Relaxed structures from a DFT study of SiH2Cl adsorbed on Si-terminated Mo3Si(110) precovered with 17.0 O per nm²

They can include metastable forms and reference structures, such as a clean host or a free molecule. Learned potentials proposed many of the starting structures, and made any amorphous part.

A slab (ClH2Mo48O23Si25), relaxed in rev-vdW-DF2 with the first 32 atoms held:
99
Lattice="11.9807 0 0 -3.9936 11.2955 0 0 0 25" pbc="T T F"
Si 5.99 0 6
Si 9.984 1.412 6
Si 1.997 2.824 6
Si 5.99 4.236 6
Si -1.997 5.648 6
Si 1.997 7.06 6
Si 5.99 8.472 6
Si -1.997 9.884 6
Mo 0.499 0.706 6.865
Mo 3.494 0.706 6.865
Mo -0.499 3.53 6.865
Mo 8.486 3.53 6.865
Mo 4.493 6.354 6.865
Mo 7.488 6.354 6.865
Mo 0.499 9.178 6.865
Mo 3.494 9.178 6.865
Mo 7.987 0.706 7.729
Mo 5.99 2.118 7.729
Mo 3.994 3.53 7.729
Mo 1.997 4.942 7.729
Mo 0 6.354 7.729
Mo -1.997 7.766 7.729
Mo 7.987 9.178 7.729
Mo 5.99 10.589 7.729
Mo 1.498 2.118 8.594
Mo 10.483 2.118 8.594
Mo 6.489 4.942 8.594
Mo 9.485 4.942 8.594
Mo 2.496 7.766 8.594
Mo 5.491 7.766 8.594
Mo -1.498 10.589 8.594
Mo 1.498 10.589 8.594
Si 4.005 1.407 9.406
Si 4.001 5.59 9.444
Si -0.01 8.484 9.403
Si 4.015 9.955 9.396
Si 7.971 11.24 9.4
Si 8.002 2.846 9.463
Si 0.018 4.314 9.455
Si 7.937 7.029 9.484
Mo 2.485 3.576 10.302
Mo -2.61 9.134 10.338
Mo 6.603 0.746 10.352
Mo 5.453 3.452 10.389
Mo 1.465 6.339 10.354
Mo -1.495 6.393 10.384
Mo 6.489 9.251 10.436
Mo 9.503 0.642 10.459
Mo 0.046 2.188 10.949
Mo 4.016 7.734 10.949
Mo 10.048 3.586 11.076
Mo 0.01 10.616 11.056
Mo 1.987 0.624 11.205
Mo 2.055 9.246 11.199
Mo 8.01 4.944 11.322
Mo 5.843 6.206 11.367
Mo -0.313 7.97 11.988
Mo 4.406 1.867 12.063
Mo 7.759 2.235 12.086
Mo 3.237 5.011 12.07
Mo 8.251 7.664 12.074
O 10.921 0.784 12.186
Mo 0.619 4.946 12.229
O 5.113 9.183 12.17
Mo 7.327 10.065 12.796
O -0.525 9.869 12.892
O 2.917 10.295 12.893
O -2.851 10.79 12.901
Mo 4.681 11.175 12.864
O 9.683 2.934 13.012
O 1.414 8.453 13.043
O 2.679 1.362 13.079
Si 1.357 2.389 13.144
Si 5.68 3.812 13.068
O 7.306 3.977 13.149
O 8.844 5.937 13.127
O 6.442 7.162 13.101
O 4.971 5.269 13.216
Si 2.746 7.471 13.15
Si -1.529 6.172 13.294
Si 5.903 0.342 13.379
O 2.018 3.828 13.451
O 2.076 6.05 13.527
Si 10.643 1.754 13.622
Si -1.967 9.375 13.576
Si 5.378 8.28 13.652
O 7.314 1.182 13.835
O 4.976 2.616 13.927
O -0.579 5.061 13.936
O -1.19 7.74 13.925
O 8.508 8.706 13.863
O 0.149 2.021 14.247
O 3.923 7.887 14.268
O 9.724 0.692 14.391
O 6.158 9.463 14.396
Si 0.845 10.784 15.397
Cl -1.374 10.365 15.547
H 1.351 9.455 15.841
H 4.832 0.448 16.536

A slab (ClH2Mo48O23Si25), relaxed in rev-vdW-DF2 with the first 32 atoms held:
99
Lattice="11.9807 0 0 -3.9936 11.2955 0 0 0 25" pbc="T T F"
Si 5.99 0 6
Si 9.984 1.412 6
Si 1.997 2.824 6
Si 5.99 4.236 6
Si -1.997 5.648 6
Si 1.997 7.06 6
Si 5.99 8.472 6
Si -1.997 9.884 6
Mo 0.499 0.706 6.865
Mo 3.494 0.706 6.865
Mo -0.499 3.53 6.865
Mo 8.486 3.53 6.865
Mo 4.493 6.354 6.865
Mo 7.488 6.354 6.865
Mo 0.499 9.178 6.865
Mo 3.494 9.178 6.865
Mo 7.987 0.706 7.729
Mo 5.99 2.118 7.729
Mo 3.994 3.53 7.729
Mo 1.997 4.942 7.729
Mo 0 6.354 7.729
Mo -1.997 7.766 7.729
Mo 7.987 9.178 7.729
Mo 5.99 10.589 7.729
Mo 1.498 2.118 8.594
Mo 10.483 2.118 8.594
Mo 6.489 4.942 8.594
Mo 9.485 4.942 8.594
Mo 2.496 7.766 8.594
Mo 5.491 7.766 8.594
Mo -1.498 10.589 8.594
Mo 1.498 10.589 8.594
Si 4.008 1.397 9.402
Si -0.006 4.303 9.436
Si -0.01 8.49 9.413
Si 4.004 9.945 9.405
Si 7.962 11.233 9.39
Si 8.029 2.851 9.492
Si 3.979 5.579 9.457
Si 7.972 7.036 9.465
Mo 2.51 3.581 10.337
Mo 1.491 6.347 10.315
Mo -2.621 9.133 10.348
Mo 9.47 0.639 10.446
Mo 6.575 0.744 10.35
Mo 5.476 3.488 10.395
Mo -1.46 6.422 10.38
Mo 6.466 9.252 10.444
Mo -0.013 2.18 10.942
Mo 3.953 7.711 10.947
Mo 5.933 6.312 11.077
Mo -0.038 10.559 11.078
Mo 1.957 0.651 11.169
Mo 2.004 9.263 11.221
Mo 7.958 4.958 11.322
Mo 10.127 3.684 11.368
Mo 4.346 1.881 11.988
O 10.868 0.762 12.122
Mo 7.695 2.235 12.081
Mo 0.754 4.918 12.096
Mo 8.221 7.697 12.089
Mo -0.364 7.937 12.064
Mo 3.379 4.993 12.189
O 5.066 9.125 12.211
Mo 4.531 11.128 12.788
Mo 7.149 10.049 12.857
O 2.769 10.356 12.908
O -3.057 10.997 12.921
O 6.299 6.966 13.013
O -0.66 9.834 13.033
O 2.635 1.365 13.051
Si 1.282 2.366 13.133
O 9.5 2.734 13.103
O 7.133 3.978 13.132
O 8.664 5.944 13.143
Si -1.69 6.06 13.07
Si 2.674 7.435 13.142
O 1.366 8.45 13.059
O -0.992 4.597 13.218
Si 5.516 3.759 13.265
Si 5.815 0.545 13.478
O 1.952 3.794 13.461
O 1.989 6.018 13.506
Si 10.587 1.62 13.612
Si 5.322 8.119 13.63
Si -2.132 9.86 13.679
O 7.359 1.179 13.834
O 5.098 2.258 13.949
O 4.568 4.896 13.874
O -0.97 7.254 13.902
O 8.693 8.75 13.908
O 0.065 2.003 14.24
O 9.803 0.412 14.323
O 3.845 7.853 14.267
O 6.235 9.188 14.409
Si 0.8 10.782 15.394
H 1.058 9.339 15.627
Cl -1.504 10.687 15.617
H 4.917 0.249 16.671

A slab (Mo48O23Si24), relaxed in rev-vdW-DF2 with the first 32 atoms held:
95
Lattice="11.9807 0 0 -3.9936 11.2955 0 0 0 25" pbc="T T F"
Si 5.99 0 6
Si 9.984 1.412 6
Si 1.997 2.824 6
Si 5.99 4.236 6
Si -1.997 5.648 6
Si 1.997 7.06 6
Si 5.99 8.472 6
Si -1.997 9.884 6
Mo 0.499 0.706 6.865
Mo 3.494 0.706 6.865
Mo -0.499 3.53 6.865
Mo 8.486 3.53 6.865
Mo 4.493 6.354 6.865
Mo 7.488 6.354 6.865
Mo 0.499 9.178 6.865
Mo 3.494 9.178 6.865
Mo 7.987 0.706 7.729
Mo 5.99 2.118 7.729
Mo 3.994 3.53 7.729
Mo 1.997 4.942 7.729
Mo 0 6.354 7.729
Mo -1.997 7.766 7.729
Mo 7.987 9.178 7.729
Mo 5.99 10.589 7.729
Mo 1.498 2.118 8.594
Mo 10.483 2.118 8.594
Mo 6.489 4.942 8.594
Mo 9.485 4.942 8.594
Mo 2.496 7.766 8.594
Mo 5.491 7.766 8.594
Mo -1.498 10.589 8.594
Mo 1.498 10.589 8.594
Si 4.007 1.402 9.43
Si 3.999 5.594 9.442
Si -0.008 8.49 9.41
Si 4.014 9.961 9.395
Si 7.977 11.234 9.405
Si 8.004 2.853 9.46
Si 0.022 4.31 9.455
Si 7.94 7.028 9.475
Mo 6.594 0.755 10.349
Mo 2.491 3.567 10.299
Mo 1.468 6.337 10.348
Mo 5.448 3.457 10.393
Mo -1.486 6.389 10.38
Mo -2.602 9.125 10.35
Mo 6.488 9.25 10.426
Mo 9.504 0.647 10.453
Mo 0.041 2.183 10.95
Mo 4.015 7.746 10.95
Mo 10.048 3.589 11.071
Mo 0.004 10.602 11.085
Mo 1.983 0.625 11.208
Mo 2.076 9.254 11.217
Mo 7.998 4.943 11.298
Mo 5.84 6.211 11.351
Mo -0.274 7.97 12.001
Mo 4.389 1.895 12.127
Mo 7.765 2.245 12.094
Mo 3.229 5.01 12.065
Mo 8.222 7.644 12.076
O 10.894 0.791 12.196
Mo 0.616 4.934 12.217
O 5.141 9.179 12.175
Mo 7.295 10.074 12.796
O -2.886 10.82 12.898
Mo 4.723 11.16 12.885
Si 6.08 0.397 13.008
O 9.674 2.939 13.01
O 1.427 8.447 13.047
O -0.53 9.885 12.994
O 2.975 10.229 12.991
O 2.655 1.364 13.084
Si 5.679 3.854 13.075
O 7.305 3.99 13.148
O 8.844 5.918 13.103
O 6.447 7.161 13.099
Si 1.342 2.394 13.152
O 4.972 5.316 13.179
Si 2.756 7.464 13.163
Si -2.063 9.281 13.196
Si -1.53 6.145 13.289
O 2.009 3.831 13.444
O 2.073 6.045 13.515
Si 10.636 1.769 13.636
Si 5.381 8.27 13.665
O 7.342 1.188 13.831
O 4.909 2.725 13.939
O -0.577 5.031 13.92
O -1.218 7.707 13.88
O 8.482 8.719 13.857
O 0.139 2.039 14.255
O 3.938 7.853 14.277
O 9.738 0.694 14.411
O 6.135 9.474 14.403
